## neutral Cr atom interacting with a neutral Kr atom in vacuum, lowest electronic state found, relative to the separate atoms
scalar-relativistic PBE0 results
remark: not checked against measurements
potential energy of interaction with the atoms 1.2 Å apart: 53.94 eV
potential energy of interaction with the atoms 1.3 Å apart: 36.33 eV
potential energy of interaction with the atoms 1.4 Å apart: 24.72 eV
potential energy of interaction with the atoms 1.5 Å apart: 16.93 eV
potential energy of interaction with the atoms 1.6 Å apart: 11.66 eV
potential energy of interaction with the atoms 1.8 Å apart: 5.681 eV

## reaction Hf(N(CH3)2)2(NH)* → Hf(N(CH3)2)2N* + H* on Hf/N-terminated HfN(100)
rev-vdW-DF2 results
remark: this method puts whole depositions too far uphill; the program warned about an electronic state
ΔE of reaction with adsorbates at infinite separation: -0.07 eV

## orthorhombic Pca2_1 ZrO2 with Y and Ge on 6.25% and 3.12% of the cation sites and compensating V_O on 1.56% of the O sites, stress-free, one quasi-random Zr29Y2GeO63 cell, single domain, axis 1 the long one and 3 along the polarization as counted from fluorite
DFT-PBEsol results
remark: not checked against measurements; functionals disagree widely
33 component of the piezoelectric strain tensor d: -1.9 pm/V
film piezoelectric modulus d33,f under substrate clamping, along c: -3.37 pm/V

## gas-phase ion-pair formation e⁻ + NiH(dmap) → NiH⁻ + dmap⁺ (rearranged) + e⁻, dmap: 1-dimethylamino-2-propoxo
r2SCAN-D4//ωB97X-D3(BJ) results
remark: not checked against measurements; a ground state's spin is unsure
Eth (thermochemical, 0 K): 8.29 eV

## amorphous phase of Si3N4, reaction Si-N + H2 → Si-H + H-N of one molecule with one Si-N bond, at one 1.74 Å bond picked as typical, with the attacked Si bonded to 4 N, and the leaving N to 3 Si at angles of 93° and 145° to the bond, in the product
r2SCAN+rVV10 results
remark: a learned potential made the glass; the attacked bond doesn't fully break
attacked-Si Bader charge: 3.00 e
leaving N Bader charge: -2.04 e
Bader charge q of the attacking H from the incoming molecule: -0.70 e
partial charge (Bader) on the transferred H: 0.47 e

## non-crystalline In-Zn oxide of metal composition In:Zn = 2:1, O atom (neighbours Zn at 1.98 Å (which has 5 O), Zn at 2.02 Å (4 O), In at 2.14 Å (5 O); 2.31 Å from the defect) at interstitial H (charge 0; as H on metal; nearest metals Zn at 1.7 Å, Zn at 2.4 Å, In at 2.8 Å, In at 3.1 Å and Zn at 3.2 Å)
DFT (r2SCAN) results
remark: a learned potential made the glass; the structure isn't a minimum in HSE06; this form is never the stable one in HSE06
s-like net spin within the atom's PAW radius: 0.007 electrons
p-electron spin moment of the atom within its PAW sphere: 0.142 electrons

## Hf0.5Zr0.5O2:Sn (polar orthorhombic, Pca2_1) with Sn on 6.25% of cation sites and 3.12% of O sites vacant, the vacancies uncompensated, stress-free, one quasi-random Hf15Zr15Sn2O62 cell, single domain, axis 1 the long one and 3 along the polarization as counted from fluorite
hybrid DFT (HSE06) results
remark: not checked against measurements
e33: -1.11 C m⁻²
e31: -1.97 C m⁻²
e32: -1.66 C m⁻²
e15: -0.42 C m⁻²
e24: 0.53 C m⁻²

## reaction of surface-bound C6H6 with one oxygen adatom to yield an adsorbed CCHCHCHCHCH ring and adsorbed OH on the (211) face of iridium
RPBE//rev-vdW-DF2 results
remark: not checked against measurements
ΔE of reaction with adsorbates at infinite separation: 0.76 eV

## reaction AlH3(N(CH3)3)* → AlH2(N(CH3)3)* + H* on Al/Ni-terminated NiAl(110) precovered with 4.3 CO per nm², 0.94 nm² cell
r2SCAN+rVV10//rev-vdW-DF2 results
remark: the same calculation in rev-vdW-DF2 missed its lab check on clean surfaces' barriers
forward activation barrier from the adsorbed reactant: 0.02 eV
ETS relative to the gas-phase reactant: -2.42 eV
ΔΔE_TS (covered − clean, each vs. gas phase): -0.17 eV

## splitting of PdBr(g) into atomic palladium and atomic bromine
CCSD(T)//ωB97X-D3(BJ) results
remark: not checked against measurements; includes a large, rough spin-orbit shift
bond dissociation energy at 0 K: 2.41 eV

## gas-phase ion-pair formation e⁻ + SnMe3(OCH2CF3) → SnMe2(OCH2CF3)⁺ + CH3⁻ + e⁻
PBE0-D3(BJ)//ωB97X-D3(BJ) results
remark: not checked against measurements
Eth (thermochemical, 0 K): 9.49 eV

## 2×1-reconstructed Si(100) with both atoms of each dimer terminated by one H apiece, reaction Ru(PhEt)(Et-chd) → Ru(PhEt)* + Et-chd (Ru(PhEt)(Et-chd) = (1-ethyl-1,4-cyclohexadiene)(ethylbenzene)ruthenium), 1.18 nm² cell
rev-vdW-DF2//r2SCAN+rVV10 results
remark: not checked against measurements; other bonds change too
overall reaction energy, separated reactants to separated products: -0.58 eV